Simulation summary

## SiO2 (amorphous, surface OH: 4.1 nm⁻²), gain peak (mostly the symmetric C-H stretch of CH3 bonded to O) in the infrared difference spectrum (after less before, reacting groups only, field normal to the surface, 20 cm-1 line width) of the step O-H* + Si(nPr)(OMe)3 → O-Si(nPr)(OMe)2* + MeOH, simulation cell of 1.5 nm²
r2SCAN+rVV10 results
remark: such values missed their lab check in r2SCAN+rVV10; one small patch, and a learned potential made the glass; the product may have lower forms
harmonic frequency ω: 3012 cm-1